Computed values

Compound  Case  Theory  Remark  Formation energy of the final state from the neutral dangling bond and gas-phase H2 [eV]
SiO2 on (001) silicon  Si dangling bond (backed by three Si, a model of the Pb1 centre) near the interface, 0.6 Å into the Si from interface 2, total charge 0, reaction: Si• + H2 → Si-H + H  r2SCAN+rVV10  one path at one site in one model; the end is hardly a minimum; the products have a lower arrangement; the same calculation in HSE06 missed its lab check  1.01